Calculations on ZrNbCrC in P-6m2, #187 with PET-OMat-S (machine-learned potential) yield a volume of 14.6 Å³/atom.
With DFT-r2SCAN, we obtain for Ca2In3MnS8 in R-3m, #166 a density of 3.629 g/cm³, a mean distance to the nearest neighbour of 2.580 Å, a lattice constant a of 7.861 Å, a lattice constant c of 18.88 Å and a mean distance from the Ca site to its 4 nearest neighbours of 2.669 Å.
Calculations on AlMo in R-3m, #166 with DFT-HSE06 yield a volume of 15.3 Å³/atom.
With DFT-PBEsol, we obtain for BaNiSnGe2 in I4mm a density of 7.135 g/cm³, a mean distance to the nearest neighbour of 2.651 Å, a lattice constant a of 4.568 Å, a lattice constant c of 10.26 Å and a mean distance from the Ba site to its 17 nearest neighbours of 3.466 Å.
With r2SCAN+D3(BJ), we obtain for VMoSe4 in Cm a density of states within about 0.2 eV of the Fermi level of 0.578 states/eV per atom.
Calculations on BaCaAl4Se4Te4 in C222, #21 (+1.5% axial strain along [010] at fixed cross-section) with PET-OMAD-S (machine-learned potential) yield an energy relative to the unstrained cell of 0.878 meV/atom and a uniaxial stress, positive in tension of 0.621 GPa.
Calculations on Re3Fe3Ga2 in Pmmm, #47 with r2SCAN-L yield a net moment of 0.88 μB/atom.
Calculations on IrRh2Co2Ni3 in Fmmm, #69 with DFT-r2SCAN (remark: doubtful: it includes the strain energy of another functional's geometry) yield an energy of formation of 0.01 eV/atom.